{"compound": "C on Si's site near the interface of SiO2 on 4H-SiC(1-100)", "system": "0.3 Å into the 4H-SiC from interface 2, at a site bonded to 3 C + 1 O", "method": "r2SCAN meta-GGA", "remark": "one site in one model; shallow levels aren't counted; includes a wider rearrangement of the stack", "stable charge with the Fermi level at the VBM of 4H-SiC [e]": 2, "stable charge with the Fermi level at the CBM of 4H-SiC [e]": 0.00}